Ti3Ni4Bi2Sb2 (I-42m) / r²SCAN with spin–orbit coupling (remark: The undoped crystal's own electrons and holes change the coefficient by 10 μV/K or more up to 10¹⁹ per cm³ at 600 K and up to 10²⁰ at 900 K, and the second set's often at heavier doping and lower temperature too. Those values, of which some even have their sign reversed, hang on the gap, and on giving electrons and holes the same relaxation time. HSE06 gives these bands a gap of 0.63 eV) / thermopower of the undoped material at room temperature assuming DOS-proportional scattering 234 μV K⁻¹ / thermopower of the undoped material at 600 K assuming DOS-proportional scattering 166 μV K⁻¹ / thermopower of the undoped material at 900 K assuming DOS-proportional scattering 84 μV K⁻¹
orthorhombic Ca2Ga2O5 (Ima2), conduction-band electrons / r²SCAN with spin–orbit coupling / thermoelectric power (TEP) at room temperature with doping of 1e+18 per cubic centimetre -352 μV K⁻¹ / thermoelectric power (TEP) at room temperature with doping of 1e+19 per cubic centimetre -168 μV K⁻¹ / thermoelectric power (TEP) at room temperature with doping of 1e+20 per cubic centimetre -48 μV K⁻¹